DD-PBE0 predicts that vacancy-ordered double perovskite cesium hafnium bromide [Fm-3m, no. 225] has a calculated smallest valence-to-conduction band gap at the same k-point of 5.700 eV.
HSE06+D3 gives AlGaS2Se [Cmc21, no. 36] a calculated smallest valence-to-conduction band gap at the same k-point of 3.426 eV and a directional harmonic mean hole mass ⟨1/m_h*⟩⁻¹ of 0.942 m_e.
LAK predicts that Hf2ZrTiO8 [P-42m, no. 111] has a calculated smallest valence-to-conduction band gap at the same k-point of 3.947 eV.
r2SCANh predicts that ordered HgS0.5Se0.5 [P3m1, no. 156] has a calculated smallest valence-to-conduction band gap at the same k-point of 0.196 eV.
PBEsol+D3(BJ) gives CsS3F [R3m, no. 160] a calculated smallest valence-to-conduction band gap at the same k-point of 1.707 eV.
AM05 predicts that Mg3Hg2SeTe4 [R3m, no. 160] (under biaxial strain of +2% in the (0001) plane) has a calculated smallest valence-to-conduction band gap at the same k-point of 0.620 eV.
DD-RSH-CAM gives Nb2MoO8 [Cmm2, no. 35] (at p = 5 GPa) a calculated smallest valence-to-conduction band gap at the same k-point of 3.618 eV.
LDA gives Cs2TlBiCl6 [Fm-3m, no. 225] a calculated smallest valence-to-conduction band gap at the same k-point of 1.236 eV.